Simulation summary

| formula | case | method | nearest-neighbor P–B distance [Å] | P–B stretching force constant for the nearest B atom [eV/Å²] | nearest-neighbor P–As distance (2 As atoms) [Å] | harmonic phosphorus–arsenic stretch constant for the 2 closest arsenic atoms [eV/Å²] | P–B distance (2nd to 3rd nearest B atoms) [Å] | radial force constant kr between P and each of the 2nd to 3rd closest neighbouring B atoms [eV/Å²] |
|---|---|---|---|---|---|---|---|---|
| cubic boron monoarsenide | P interstitial, q = +1 | r2SCAN meta-GGA | 1.78 | 23.0 | 2.21 | 12.0 | 2.61 | 1.7 |